Simulation summary

Crystal & Space group & Case & Method & Remark & Result \\
\hline
Hf$_{3}$CN$_{2}$ & P2/m & $\mathrm{B_{N}}$ defect (site 2 of 3), 1 in 8 & LDA & - & electronic density of states near the Fermi level (within about 0.4 eV) 0.232 states/eV per atom \\
TiTaSi$_{4}$ & F222 & neutral $\mathrm{V_{Si}}$ defect (10-fold site), 36-atom cell & r2SCAN+SOC & - & electronic density of states near the Fermi level (within about 0.4 eV) 0.309 states/eV per atom \\
AgCu$_{4}$Al$_{5}$ & Cm & neutral $\mathrm{Al_{Cu}}$ defect (next to 7 Al and 4 Cu), 30-atom cell & PBEsol & - & electronic density of states near the Fermi level (within about 0.4 eV) 0.234 states/eV per atom \\
CsCl-type FeRh & - & $\mathrm{Mn_{Fe}}$ defect, 12.5% Mn & PBE & doubtful & electronic density of states near the Fermi level (within about 0.4 eV) 0.830 states/eV per atom \\
SnSi2Ge3 & P3m1 & neutral Sn vacancy, 24-atom cell & PBE & - & electronic density of states near the Fermi level (within about 0.4 eV) 0.247 states/eV per atom \\
Pt$_{2}$Al$_{3}$ & P$\bar{3}$m1 & $\mathrm{Sn_{Al}}$ defect (11-fold site), under -0.8% of biaxial strain in the (0001) plane, 1 in 27 & vdW-DF-cx & - & electronic density of states near the Fermi level (within about 0.4 eV) 0.178 states/eV per atom \\
HfTeS$_{2}$ & P2$_{1}$/m & - & PBE & - & electronic density of states near the Fermi level (within about 0.4 eV) 0.086 states/eV per atom \\
TiVO4 & Cm & - & PW91 & - & electronic density of states near the Fermi level (within about 0.4 eV) 0.318 states/eV per atom; spin polarization near E$_{F}$ 87.14 %; largest local spin magnetic moment μ$_{spin}$ 1.141 Bohr magnetons \\